Calculated properties

C40 tungsten disilicide, neutral interstitial fluorine, periodic cell with 27 atoms by r²SCAN -> theoretical HOMO-LUMO energy gap ΔE_HL 0.000 eV
AlAgSSe in R3m, No. 160, zinc on the aluminum site, ε_biaxial = +3%, strain plane (0001) in the ordered-cell basis, Zn doping level 25% by LDA+U -> theoretical HOMO-LUMO energy gap ΔE_HL 0.000 eV
delafossite copper indium oxide, cobalt on the indium site, 1-in-7 replacement by HSE06 -> theoretical HOMO-LUMO energy gap ΔE_HL 1.192 eV, total spin moment m_s of the cell 4 μB, largest atomic spin magnetic moment 3.118 μB
Ga4TeSeS2 in P3m1, Sn substituting for Ga (site 4 of 4), 1 in 16 by PBE+D3(BJ) -> theoretical HOMO-LUMO energy gap ΔE_HL 0.000 eV, theoretical width of the largest electronic gap close to E_F 0.228 eV
potassium cadmium antimonide (KCdSb) in P4/nmm, No. 129, neutral antisite antimony on the cadmium sublattice, periodic cell with 24 atoms by r²SCAN -> theoretical HOMO-LUMO energy gap ΔE_HL 0.000 eV
willemite-II Si3N4 in I-43d, C substituting for N, 6.25% C by HSE06 -> theoretical HOMO-LUMO energy gap ΔE_HL 2.424 eV, total spin moment m_s of the cell 1 μB, largest atomic spin magnetic moment 0.379 μB
niobium phosphide (NbP) in I41md, No. 109 by GGA-PBE (remark: doubtful) -> theoretical HOMO-LUMO energy gap ΔE_HL 0.078 eV
tsumoite (bismuth monotelluride), selenium on the tellurium site (site 2 of 3), 5.56% Se-doped by HSE06 -> theoretical HOMO-LUMO energy gap ΔE_HL 0.094 eV